Simulation summary

Compound	Space group	Method	Result	experiment
Mg2SiS4	I-42m, tetragonal	r²SCAN	ΔE_hull 53 meV per atom; atomisation energy per atom 4.12 eV atom⁻¹; theoretical density 2.08 g/cm^3	-
WSrO4	Cmc21, orthorhombic	r²SCAN shifted to the HSE06 gap	refractive index along the a axis at 589 nm 2.20; nb(589 nm) 2.23; refractive index for 589 nm light polarised parallel to the c-axis 2.21	WSrO4 (scheelite, I41/a): refractive index = 1.8947 (single crystal, at 589.3 nm, in the basal plane, minimum deviation prism), refractive index = 1.8807 (single crystal, at 632.8 nm, along c, minimum deviation prism)
IrTiY	P4/nmm, tetragonal	r²SCAN	net magnetic moment μ 0.00 μ_B/atom	-
Hf6Co5Ru	Immm	r²SCAN	avg. Bader vol. (Hf) 13.9 Å^3; avg. Bader vol. (Co) 17.6 Å^3; avg. Bader vol. (Ru) 22.1 Å^3	-
Ti7Br16	P21/c, monoclinic	r²SCAN+U+rVV10 shifted to the HSE06 gap	computed absorption onset energy minus bandgap 0.16 eV; direct absorption onset at α = 10 μm⁻¹ 1.44 eV; direct optical absorption coefficient α at λ = 589 nm 3.0 per μm; ideal solar conversion efficiency of a 0.5 micron thick PV cell without phonon-assisted absorption 23.2 %	-
TiCoTeO6	P-31c, trigonal	r²SCAN+U	me* (∥ ab) 0.90 mₑ; conduction-band effective mass along c 5.1 mₑ	-
CeK2Br4F2	C2/m, monoclinic	r²SCAN+rVV10	hole effective mass at 21° from [101] 0.65 mₑ; hole effective mass at 18° from [10−1] 7.0 mₑ; hole mass along the b-axis 9.1 mₑ	-
CrMg5S6	C2/m, monoclinic	r²SCAN	Bader partial charge averaged over Mg sites 1.71 e; Bader partial charge averaged over Cr sites 1.26 e; Bader partial charge averaged over S sites -1.63 e	-
PdCoSb2	P-3m1, trigonal	r²SCAN	density of states at the Fermi energy including spin-orbit interaction 0.48 per eV per atom	-
CsCrSe2O8	P-3, trigonal	r²SCAN	minimum selenium–oxygen bond distance d_min 1.62 Å; minimum chromium–oxygen bond distance d_min 1.97 Å; minimum cesium–oxygen bond distance d_min 3.13 Å	-
AuCs3Se2	R-3c, rhombohedral	r²SCAN+rVV10	shear modulus μ 4.3 GPa; Young's modulus 12.0 GPa; Poisson coefficient 0.38; theoretical density 4.84 g/cm^3; bulk modulus B 16.9 GPa; universal anisotropy index A^U 0.00	-
Y6RhO12	R-3	r²SCAN	maximum local spin magnetic moment μ_spin within a sphere 1.31 μ_B	-
TaPuBa2O6	C2/m, monoclinic	r²SCAN+U	ΔE_hull 0.0 meV per atom; theoretical density 8.37 g/cm^3	-
Ga2ZnAg8	C2/m, monoclinic	r²SCAN	magnitude of the Ga quadrupole coupling constant 9.27 MHz; highest nuclear quadrupole resonance frequency of gallium 4.66 MHz	-
RbLiZn2O3	P42/mnm	r²SCAN+SOC	spin-orbit-induced spin splitting in the valence band 0.00 meV; linear-in-k valence-band spin-splitting parameter 0.00 eV Å; CB spin splitting 0.00 meV; spin-splitting coefficient αCB 0.00 eV Å	-
Al4NiLa	Cmcm, orthorhombic	r²SCAN	interband part of Im ε(ω) at a photon energy of 0.5 eV 68; interband part of Im ε(ω) at a photon energy of 0.75 eV 45; interband part of Im ε(ω) at a photon energy of 1 eV 34; interband part of Im ε(ω) at a photon energy of 1.25 eV 31; interband part of Im ε(ω) at a photon energy of 1.5 eV 28; interband part of Im ε(ω) at a photon energy of 2 eV 24	-
GaMoTi3	Cmcm, orthorhombic	r²SCAN	σ_abs/V for a small spherical nanoparticle in water at λ = 400–700 nm 11 μm²/μm³; σ_abs/V for a small spherical nanoparticle in water at λ = 700–1350 nm 3.4 μm²/μm³	-
C13H11N3OS	P-1	r²SCAN+rVV10	2p orbital population per N atom (occupied states) 3.1; occupied N 2p band center relative to the valence band maximum -5.81 eV; 3p orbital population per S atom (occupied states) 4.4; occupied S 3p band center relative to the valence band maximum -1.62 eV	-
K2UO2(C2O4)(SO4)·3H2O	P-1, triclinic	r²SCAN+U	2p orbital population per O atom (occupied states) 4.8; occupied O 2p band center relative to the valence band maximum -3.17 eV	-
Co2Zr13	P-1, triclinic	r²SCAN	bulk elastic modulus 96 GPa	-
Ga6Fe6Er	Immm, orthorhombic	r²SCAN	shear modulus μ 72.7 GPa; Young's modulus 184 GPa; Poisson coefficient 0.26; theoretical density 8.34 g/cm^3; bulk modulus B 129 GPa; universal anisotropy index A^U 0.38	-
C5H11NO2S	P21, monoclinic	r²SCAN+rVV10	Bader partial charge averaged over C sites 0.37 e; Bader partial charge averaged over H sites 0.18 e; Bader partial charge averaged over O sites -1.28 e; Bader partial charge averaged over N sites -1.18 e; Bader partial charge averaged over S sites -0.04 e	-
PdCoY2Ge4	Amm2, orthorhombic	r²SCAN	elastic stiffness constant C44 44.3 GPa; elastic stiffness constant C55 44.3 GPa; elastic stiffness constant C66 34.8 GPa	-
Ce3Si2	P4/mbm	r²SCAN	intraband plasma frequency 1.14 eV; rms Fermi velocity ⟨v_F²⟩^(1/2) 1.06 ×10⁵ m/s; product of resistivity and mean free path 46.9 ×10⁻¹⁶ Ω m²; lowest plasma frequency ωp 0.98 eV; ωp,max 1.40 eV; product of resistivity and electron mean free path along the most favourable axis 35.1 ×10⁻¹⁶ Ω m²	-